Compound  Symmetry  Functional  Remark  Result
C₂₄H₃₄N₂O₂Si₂  P1̄, No. 2  r2SCAN+rVV10  -  band gap pressure coefficient -71.7 meV/GPa; calculated V(dE_g/dV) 0.79 eV; calculated slope of the minimum direct gap vs. ln(V/V_0) 0.79 eV; bulk modulus (K) 11.0 GPa
monoclinic MnC₂O₄·2H₂O  -  r2SCAN+U+rVV10  -  band gap pressure coefficient -108 meV/GPa; calculated V(dE_g/dV) 2.16 eV; calculated slope of the minimum direct gap vs. ln(V/V_0) 2.12 eV; volume dependence of the magnetic moment, ∂ln m/∂ln V 0.01; bulk modulus (K) 20.1 GPa
Cr(NH₃)₂HP₂O₇·3H₂O  P1̄, No. 2  r2SCAN+U+rVV10  -  band gap pressure coefficient 77.1 meV/GPa; calculated V(dE_g/dV) -1.86 eV; calculated slope of the minimum direct gap vs. ln(V/V_0) -1.84 eV; volume dependence of the magnetic moment, ∂ln m/∂ln V 0.00; bulk modulus (K) 24.1 GPa
BaZn₃Sn₄O₁₂  Im3̄, No. 204  r²SCAN  -  band gap pressure coefficient 40.7 meV/GPa; calculated V(dE_g/dV) -7.68 eV; calculated slope of the minimum direct gap vs. ln(V/V_0) -7.61 eV; bulk modulus (K) 189 GPa
Ba2MnTeO6  Fm-3m  r2SCAN+U  -  band gap pressure coefficient -11.5 meV/GPa; calculated V(dE_g/dV) 1.48 eV; calculated slope of the minimum direct gap vs. ln(V/V_0) 1.48 eV; volume dependence of the magnetic moment, ∂ln m/∂ln V 0.08; bulk modulus (K) 128 GPa
sodium orthogermanate  P1̄, No. 2  r²SCAN  -  band gap pressure coefficient 63.0 meV/GPa; calculated V(dE_g/dV) -3.77 eV; calculated slope of the minimum direct gap vs. ln(V/V_0) -3.85 eV; bulk modulus (K) 59.9 GPa
FeVAsO6  P42nm  r2SCAN+U  -  band gap pressure coefficient 3.6 meV/GPa; calculated V(dE_g/dV) -0.85 eV; calculated slope of the minimum direct gap vs. ln(V/V_0) -0.83 eV; volume dependence of the magnetic moment, ∂ln m/∂ln V 0.19; bulk modulus (K) 237 GPa
langasite-type lanthanum gallogermanate  -  r²SCAN  -  band gap pressure coefficient 38.1 meV/GPa; calculated V(dE_g/dV) -5.58 eV; calculated slope of the minimum direct gap vs. ln(V/V_0) -5.27 eV; bulk modulus (K) 146 GPa
Ag₂MgSnS₄  P4̄2m, No. 111  r²SCAN  -  band gap pressure coefficient 20.9 meV/GPa; calculated V(dE_g/dV) -1.20 eV; calculated slope of the minimum direct gap vs. ln(V/V_0) -1.20 eV; bulk modulus (K) 57.4 GPa
TlNdSe2  R-3m  r2SCAN+rVV10  4f levels left out  band gap pressure coefficient -120 meV/GPa; calculated V(dE_g/dV) 5.16 eV; bulk modulus (K) 43.0 GPa
Sr₂LaMoO₆  P2₁/c, No. 14  r2SCAN+U  -  band gap pressure coefficient -7.3 meV/GPa; calculated V(dE_g/dV) 0.94 eV; calculated slope of the minimum direct gap vs. ln(V/V_0) 0.59 eV; volume dependence of the magnetic moment, ∂ln m/∂ln V 0.42; bulk modulus (K) 129 GPa
Sr₄Zr₄O₁₁  Pm, No. 6  r²SCAN  -  band gap pressure coefficient -0.2 meV/GPa; calculated V(dE_g/dV) 0.03 eV; calculated slope of the minimum direct gap vs. ln(V/V_0) 1.03 eV; bulk modulus (K) 138 GPa
Mg₂Sn₃O₈  P6₃mc, No. 186  r²SCAN  -  band gap pressure coefficient 47.2 meV/GPa; calculated V(dE_g/dV) -5.72 eV; calculated slope of the minimum direct gap vs. ln(V/V_0) -5.72 eV; bulk modulus (K) 121 GPa
Na5Eu4Si4O16F  I-4  r²SCAN  -  band gap pressure coefficient 13.4 meV/GPa; calculated V(dE_g/dV) -1.39 eV; volume dependence of the magnetic moment, ∂ln m/∂ln V 0.17; bulk modulus (K) 104 GPa
La3Al5O12  Ia-3d  r²SCAN  -  band gap pressure coefficient -1.2 meV/GPa; calculated V(dE_g/dV) 0.21 eV; calculated slope of the minimum direct gap vs. ln(V/V_0) 0.21 eV; bulk modulus (K) 172 GPa
(NO)(IF₅)(NO₃)  P1̄, No. 2  r2SCAN+rVV10  -  band gap pressure coefficient 64.5 meV/GPa; calculated V(dE_g/dV) -1.05 eV; calculated slope of the minimum direct gap vs. ln(V/V_0) -1.19 eV; bulk modulus (K) 16.3 GPa
CaCu₃Cr₂Sb₂O₁₂  Pn3̄, No. 201  r2SCAN+U  -  band gap pressure coefficient 2.4 meV/GPa; calculated V(dE_g/dV) -0.51 eV; calculated slope of the minimum direct gap vs. ln(V/V_0) -0.68 eV; volume dependence of the magnetic moment, ∂ln m/∂ln V 0.29; bulk modulus (K) 210 GPa
Sr₂Cu(HSeO₃)₂(SeO₃)₂  P1̄, No. 2  r²SCAN  -  band gap pressure coefficient 23.2 meV/GPa; calculated V(dE_g/dV) -0.87 eV; calculated slope of the minimum direct gap vs. ln(V/V_0) -0.77 eV; volume dependence of the magnetic moment, ∂ln m/∂ln V 0.06; bulk modulus (K) 37.5 GPa
TeSe₂  R3̄m, No. 166  r2SCAN+rVV10  -  band gap pressure coefficient -64.9 meV/GPa; calculated V(dE_g/dV) 1.35 eV; calculated slope of the minimum direct gap vs. ln(V/V_0) 2.89 eV; bulk modulus (K) 20.8 GPa
AgRuF₆  P3̄1c, No. 163  r²SCAN  -  band gap pressure coefficient -65.6 meV/GPa; calculated V(dE_g/dV) 1.08 eV; calculated slope of the minimum direct gap vs. ln(V/V_0) 1.21 eV; volume dependence of the magnetic moment, ∂ln m/∂ln V 0.13; bulk modulus (K) 16.5 GPa
HfSnO₄  I4₁md, No. 109  r²SCAN  -  band gap pressure coefficient 42.7 meV/GPa; calculated V(dE_g/dV) -9.11 eV; calculated slope of the minimum direct gap vs. ln(V/V_0) -9.11 eV; bulk modulus (K) 213 GPa
GdCu₃(OH)₆Cl₃  P3̄m1, No. 164  r²SCAN  -  band gap pressure coefficient 13.7 meV/GPa; calculated V(dE_g/dV) -0.88 eV; calculated slope of the minimum direct gap vs. ln(V/V_0) -0.88 eV; volume dependence of the magnetic moment, ∂ln m/∂ln V 0.01; bulk modulus (K) 64.3 GPa
C₉H₁₆B₉NO  P1̄, No. 2  r2SCAN+rVV10  -  band gap pressure coefficient -21.1 meV/GPa; calculated V(dE_g/dV) 0.23 eV; calculated slope of the minimum direct gap vs. ln(V/V_0) 0.15 eV; bulk modulus (K) 10.9 GPa
RbAuSe  Cmcm, No. 63  r2SCAN+rVV10  -  band gap pressure coefficient 1.9 meV/GPa; calculated V(dE_g/dV) -0.04 eV; calculated slope of the minimum direct gap vs. ln(V/V_0) -0.99 eV; bulk modulus (K) 18.0 GPa